Simulation summary

Task: estimate the HISS + transition-state theory with a kT/h prefactor result for O-vacancy defect near the interface of an amorphous Al2O3 film on amorphous In3GaZn2O8 (1.4 Å into the amorphous Al2O3 from interface 2, total charge +2, reaction: H in the O vacancy + H on a nearby anion → the vacancy + H2) (remark: one path at one site in one model; the products have a lower arrangement; not checked against measurements).
Answer: log10 of the zero-point-corrected reverse rate per second (at 125 °C) 6.0 and log10 of the zero-point-corrected reverse rate per second (at 400 °C) 9.1

Task: estimate the RPBE//rev-vdW-DF2 result for Zn(C2H5)Cl* dissociation into ZnCl* and C2H5* on Mo(110) (remark: only an estimate, as no saddle converged; a reactant or product has no intact minimum).
Answer: energy of the transition state relative to the gas-phase reactant 0.33 eV

Q: What does ωB97X-D3(BJ) give for gaseous Au(PMe3)⁺ (singlet, cation of: (trimethylphosphine)gold)?
A: The Au-P distance is 2.242 Å.

Q: What does r2SCAN+rVV10 give for polar o-HfO2 co-doped on the cation sublattice with Sc (12.5%) and Ta (12.5%) (fully relaxed, one Hf24Sc4Ta4O64 special quasirandom structure (SQS), single-domain, x_1 along the long axis and x_3 along P, with P referenced to fluorite) (remark: not checked against measurements)?
A: The piezoelectric constant d33 is -1.9 pm/V, the piezoelectric constant d31 is -3.5 pm/V, the piezoelectric constant d32 is -1.9 pm/V, the piezoelectric constant d15 is -3.2 pm/V, the piezoelectric constant d24 is 6.7 pm/V and the piezoelectric constant d33,f of a clamped film (along c) is -3.50 pm/V.

Task: estimate the rev-vdW-DF2//r2SCAN+rVV10 result for the reaction HfCp(OMe)3 → Hf(C5H5)(OMe)2* + OMe* (HfCp(OMe)3 = (cyclopentadienyl)trimethoxohafnium) at a full inhibitor layer of acetic acid (bound by AcOH → C2H3O2* + ½ H2; 7.6 per nm²), less one molecule per cell, on bare (0001) face of ruthenium (1.57 nm² supercell) (remark: not checked against measurements; an unconfirmed saddle; the inhibitors move aside, over an unknown barrier).
Answer: transition-state energy (relative to the separated reactants) 1.44 eV, activation barrier (from the adsorbed state) 2.08 eV and shift of the transition-state energy by the inhibitor (inhibited less uninhibited surface, each at its best site) 3.29 eV

Task: estimate the rev-vdW-DF2 result for RhO(acac)* dissociation to Rh(acac)* + O* on the (111) surface of rhodium (acac: acetylacetonate) (remark: this method missed its lab check).
Answer: activation barrier from the adsorbed reactant 0.53 eV

Task: estimate the r2SCAN with HSE06 band edges result for Mo_Al in monoclinic GaAl7N8 (Cm) (ordered alloy, Wyckoff position 4b, coordinated by 4 N at an average distance of 1.89 Å).
Answer: highest stable charge 3 e

Q: What does PBE0-D3(BJ)//ωB97X-D3(BJ) give for the gas-phase dissociative electron attachment e⁻ + As(vinyl)3 → As(vinyl)2 + C2H3⁻ (remark: not checked against measurements)?
A: The thermochemical threshold energy at 0 K is 2.23 eV.

Q: What does B2GP-PLYP-D3(BJ)//ωB97X-D3(BJ) give for the gas-phase dissociation GaCl2(dmp) → GaCl2 + dmp (dmp: 3-dimethylaminopropyl) (remark: not checked against measurements)?
A: The bond dissociation energy at 0 K is 4.26 eV.

Q: What does ωB97X-D3(BJ) give for gaseous CuCl(SMe2)⁺ (doublet, cation of: chloro(dimethyl sulfide)copper)?
A: The Cu-Cl distance is 2.058 Å, the Cu-S distance is 2.203 Å and the Cl-Cu-S angle is 118 degrees.

Task: estimate the DFT (r2SCAN) result for an O atom (bonded to 2 In, 1 Ga and 1 Zn; 3.09 Å from the defect) at an O vacancy (charge 0; the missing O was bonded to 1 In and 3 Zn; nearest metals Zn at 1.6 Å, In at 1.6 Å, Zn at 2.3 Å, Zn at 3.0 Å and Zn at 3.1 Å) in amorphous InGaZnO4 of low density (4.75 g/cm³) (remark: not checked against measurements; a learned potential made the glass; includes a lasting rearrangement of the glass; with the core hole its sign may differ).
Answer: initial-state O 1s binding-energy shift (relative to its element's mean in the defect-free film) 0.10 eV and initial-state O 1s binding-energy shift (relative to the same atom without the defect) -0.03 eV

Q: What does HSE06 ΔSCF on r2SCAN+rVV10 geometries give for a Cl atom (in ClH4HfN2; bonded to Hf; accepting an H bond from N) of the adsorbed product of the step N-HfCl2(NH2)* + NH3 → N-HfCl(NH2)2* + HCl (earlier: HfCl4 binds at N-H and loses Cl as HCl, then NH3 replaces the grafted group's Cl with NH2, releasing HCl) on NH2- and NH-covered beta-phase Si3N4(0001) (6.0 and 6.0 per nm², respectively) (0.67 nm⁻² coverage) (remark: not checked against measurements; the product may have lower forms)?
A: The core-level Cl 2p3/2 binding-energy shift (relative to Cl bonded to Hf in gaseous HfCl4) is -4.51 eV.